{"formula": "a-In₀.₅₅Ga₀.₁₉Sn₀.₁₅Zn₀.₁₁O₁.₅₂", "xc": "DFT-r2SCAN", "remark": "a learned potential made the glass", "total dielectric constant (electronic + ionic)": 15.1}
{"formula": "a-Zn₀.₇₇Ga₀.₁₆Si₀.₀₇O₁.₁₅", "xc": "r2SCAN+rVV10", "remark": "a learned potential made the glass", "mass density (ρ) [g/cm^3]": 5.227, "Young's modulus [GPa]": 92.9, "mean cationic coordination number ⟨CN⟩": 4.18, "mean nearest-neighbour bond distance [Å]": 1.943, "energy of formation [eV/atom]": -1.77}
{"formula": "a-Te₀.₅₉Ge₀.₄₁", "xc": "r2SCAN with HSE06's shift", "remark": "a learned potential made the glass; this method failed a lab check: Tauc gap, between like materials", "calculated Tauc band gap [eV]": 0.403}
{"formula": "a-As₀.₄Se₀.₃₇Sb₀.₂₃", "xc": "r2SCAN with HSE06's shift", "remark": "a learned potential made the glass; this method failed a lab check: Tauc gap, between like materials", "calculated Tauc band gap [eV]": 0.958}
{"formula": "amorphous Ta54Al21W19Ti6 oxide", "xc": "r2SCAN+rVV10", "remark": "a learned potential made the glass", "mass density (ρ) [g/cm^3]": 6.151, "Young's modulus [GPa]": 72.8, "mean cationic coordination number ⟨CN⟩": 5.16, "mean nearest-neighbour bond distance [Å]": 1.895, "energy of formation [eV/atom]": -2.87}
{"formula": "amorphous Zr58Si25Nb17 oxide", "xc": "r2SCAN+rVV10", "remark": "a learned potential made the glass", "mass density (ρ) [g/cm^3]": 4.620, "Young's modulus [GPa]": 107, "mean cationic coordination number ⟨CN⟩": 5.74, "mean nearest-neighbour bond distance [Å]": 2.018, "energy of formation [eV/atom]": -3.32}
{"formula": "amorphous Sb20Ge17As11Se52", "xc": "r2SCAN+D3", "remark": "a learned potential made the glass", "ΔE_f [eV/atom]": -0.124}
{"formula": "a-Sn₀.₂₉In₀.₂₈Ga₀.₂₆Si₀.₁₇O₁.₇₃", "xc": "r2SCAN+rVV10", "remark": "a learned potential made the glass", "mass density (ρ) [g/cm^3]": 5.500, "Young's modulus [GPa]": 96.0, "mean cationic coordination number ⟨CN⟩": 5.05, "mean nearest-neighbour bond distance [Å]": 1.990, "energy of formation [eV/atom]": -2.02}
{"formula": "a-Sn₀.₄₆Zn₀.₂₈Si₀.₂₆O₁.₇₂", "xc": "r2SCAN with HSE06's shift", "remark": "a learned potential made the glass", "calculated Tauc band gap [eV]": 2.79, "refractive index (633 nm)": 1.896}
{"formula": "a-Al₀.₂₁Te₀.₇₉O₁.₉", "xc": "DFT-r2SCAN", "remark": "a learned potential made the glass", "total dielectric constant (electronic + ionic)": 18.8}
{"formula": "amorphous Si70Mg30 oxide", "xc": "DFT-HSE06", "remark": "a learned potential made the glass", "calculated E_g including tail states [eV]": 5.50}
{"formula": "amorphous aluminum hafnium zirconium yttrium oxynitride (Al₀.₆₃Hf₀.₁₅Zr₀.₁₅Y₀.₀₇O₀.₈₂₅N₀.₅₅)", "xc": "DFT-r2SCAN", "remark": "a learned potential made the glass", "total dielectric constant (electronic + ionic)": 15.0}
{"formula": "a-Si₀.₃₇Se₀.₃₇Ge₀.₂₁Ag₀.₀₅", "xc": "r2SCAN with HSE06's shift", "remark": "a learned potential made the glass; this method failed a lab check: Tauc gap, between like materials", "calculated Tauc band gap [eV]": 0.966}
{"formula": "a-Hf₀.₅₉Sc₀.₂₅Lu₀.₁₆O₁.₇₉", "xc": "r2SCAN+rVV10", "remark": "a learned potential made the glass", "mass density (ρ) [g/cm^3]": 7.972, "Young's modulus [GPa]": 130, "mean cationic coordination number ⟨CN⟩": 6.14, "mean nearest-neighbour bond distance [Å]": 2.122, "energy of formation [eV/atom]": -3.75}
{"formula": "a-As₀.₄₃Te₀.₃₅Ge₀.₂₂", "xc": "r2SCAN with HSE06's shift", "remark": "a learned potential made the glass; this method failed a lab check: Tauc gap, between like materials", "calculated Tauc band gap [eV]": 0.721}
{"formula": "a-Si₀.₉₄Li₀.₀₆O₁.₉₁", "xc": "r2SCAN+rVV10", "remark": "a learned potential made the glass", "mass density (ρ) [g/cm^3]": 2.230, "Young's modulus [GPa]": 68.9, "mean cationic coordination number ⟨CN⟩": 3.99, "mean nearest-neighbour bond distance [Å]": 1.642, "energy of formation [eV/atom]": -2.95}
{"formula": "a-Te₀.₄₄Ge₀.₃₂P₀.₁₄Si₀.₁", "xc": "DFT-r2SCAN", "remark": "a learned potential made the glass", "total dielectric constant (electronic + ionic)": 23.8}
{"formula": "amorphous Ta84Hf16 oxide", "xc": "DFT-r2SCAN", "remark": "a learned potential made the glass", "total dielectric constant (electronic + ionic)": 19.5}
{"formula": "a-Hf₀.₆Y₀.₂₄Al₀.₀₉Ta₀.₀₇O₁.₈₇", "xc": "r2SCAN+rVV10", "remark": "a learned potential made the glass", "mass density (ρ) [g/cm^3]": 8.043, "Young's modulus [GPa]": 127, "mean cationic coordination number ⟨CN⟩": 6.30, "mean nearest-neighbour bond distance [Å]": 2.132, "energy of formation [eV/atom]": -3.68}
{"formula": "amorphous In77Sn18Zr5 oxide", "xc": "DFT-r2SCAN", "remark": "a learned potential made the glass", "total dielectric constant (electronic + ionic)": 16.6}
{"formula": "a-Si₀.₅₆Mg₀.₃₈Al₀.₀₆O₁.₅₉", "xc": "r2SCAN with HSE06's shift", "remark": "a learned potential made the glass", "calculated Tauc band gap [eV]": 6.04, "refractive index (633 nm)": 1.584}
{"formula": "amorphous Si66Al34 oxynitride with 64% N", "xc": "r2SCAN with HSE06's shift", "remark": "a learned potential made the glass", "calculated Tauc band gap [eV]": 5.03, "refractive index (633 nm)": 1.887}
{"formula": "amorphous Sn70In18Al6Ga6 oxide", "xc": "r2SCAN with HSE06's shift", "remark": "a learned potential made the glass", "calculated Tauc band gap [eV]": 2.22, "refractive index (633 nm)": 2.067}
{"formula": "a-Si₀.₈₄Zn₀.₁₆O₁.₈₄", "xc": "r2SCAN+rVV10", "remark": "a learned potential made the glass", "mass density (ρ) [g/cm^3]": 2.566, "Young's modulus [GPa]": 68.5, "mean cationic coordination number ⟨CN⟩": 3.95, "mean nearest-neighbour bond distance [Å]": 1.669, "energy of formation [eV/atom]": -2.79}